Calculated properties

r2SCAN predicts that gamma-trisilicon tetranitride has a mass density of 4.03 g cm⁻³, a formation energy ΔE_cp relative to the most competing phases of 161 meV per atom and an E_coh of 5.86 eV atom⁻¹. In experiments on it, the density is 3.93 g/cm³ (cubic spinel, approximate, high-pressure phase metastable at ambient pressure). In experiments on Si3N4 (α, P31c), the cohesive energy is 3993.2 kJ/mol.